DFT results

We ran r²SCAN on a random solid solution of MgGe$_{0.5}$Si$_{0.5}$As$_{2}$ (I$\bar{4}$2d) and found that its formation enthalpy is -0.39 eV atom⁻¹.
When the (001) surface of Ce2WC2 (P42/mnm) (ending in 2 Ce over C) is calculated with r²SCAN, the change in distance of the outermost Ce atoms from the slab midplane on relaxation is 0.09 angstrom.
We ran r²SCAN with HSE06 band edges on a zirconium vacancy in ordered Hf$_{0.75}$Zr$_{0.25}$O$_{2}$ (P1) and found that its PL band width W(300 K) for electron capture by the -3 state is 0.77 eV.
We ran r²SCAN+rVV10 on Na$_{2}$Zn$_{3}$(SeO$_{3}$)$_{4}$·2H$_{2}$O (C2/c) and found that its rigid-layer exfoliation energy is 41.0 meV Å⁻², its basal spacing of the crystal is 7.10 angstrom and its minimum interatomic separation between neighbouring layers is 1.73 angstrom.
When a random solid solution of Ba$_{3}$Ta$_{3.75}$Nb$_{1.25}$O$_{15}$ (P4/mbm) is calculated with r²SCAN, the formation enthalpy is -3.23 eV atom⁻¹.
When ScCuGe (P-62m) is calculated with r²SCAN, the cell volume per atom is 16.1 Å3/atom.
We ran r²SCAN+U on the (10$\bar{1}$) facet of CaCo$_{3}$(P$_{2}$O$_{7}$)$_{2}$ (P2$_{1}$/c) (terminated by half a plane of O, with Co, O (out of PO), O, P (out of PO), half a plane of O and O beneath) and found that its surface formation energy is 0.87 J/m^2.
We ran r²SCAN on the (10-10) surface of SrLaCu2Si2 (P-3m1) (ending in Cu (out of CuSi) over Si (out of CuSi) and SrLa) and found that its surface formation energy is 1.10 J/m^2.
We ran r²SCAN+U on the (10$\bar{1}$0) facet of SrMgCoF$_{6}$ (P$\bar{3}$1c) (terminated by Co (out of MgCo), with half a plane of F, half a plane of F, Mg (out of MgCo) and Sr$_{2}$F$_{4}$ beneath) and found that its surface formation energy is 0.81 J/m^2.
When the (01$\bar{1}$) facet of SrBi$_{2}$B$_{4}$O$_{10}$ (P$\bar{1}$) (O-terminated, with O and Bi beneath, from the bulk band edges) is calculated with r²SCAN, the electron affinity χ is 2.41 eV.
When the (111) facet of Ni$_{2}$FeO$_{4}$ (Fd$\bar{3}$m) (terminated by 2 O (out of 3 O), with Fe beneath and, on the other side, terminated by O (out of 3 O), with O beneath) is calculated with r²SCAN, the surface energy averaged over both terminations is 1.94 J/m^2 and the mean surface stress (f$_{xx}$ + f$_{yy}$)/2 (tension positive) is 2.8 N/m.
When the (100) facet of Fe$_{2}$VGa (Fm$\bar{3}$m) (terminated by half a plane of Fe, with VGa beneath) is calculated with r²SCAN, the magnetization integrated within the sphere around each topmost Fe atom is 2.92 μB.
When the (11$\bar{2}$1) facet of β-V$_{2}$N (N-terminated, with 3 V beneath) is calculated with r²SCAN, the workfunction is 4.22 eV.
When O vacancy in MgCdO2 (Cm) (site 2a at 0.31 0 0.46, in the growth that favours it most) is calculated with r²SCAN with HSE06 band edges (remark: further charges may be stable), the defect formation enthalpy with the Fermi energy at midgap is 0.47 eV.
When a lutetium interstitial in Ba$_{3}$Lu$_{4}$O$_{9}$ (R3) (optimal growth conditions for forming the defect) is calculated with r²SCAN with HSE06 band edges, the E$_{form}$ at the VBM (q = +3) is -6.66 eV.
We ran r²SCAN+rVV10 on the (312) facet of Cu$_{2}$CdIn$_{2}$Se$_{5}$ (Cm) (Cu$_{2}$CdIn$_{2}$Se$_{5}$-terminated, with Cu$_{2}$CdIn$_{2}$Se$_{5}$ beneath) and found that its surface energy averaged over both terminations is 0.53 J/m^2 and its mean surface stress (f$_{xx}$ + f$_{yy}$)/2 (tension positive) is 0.3 N/m.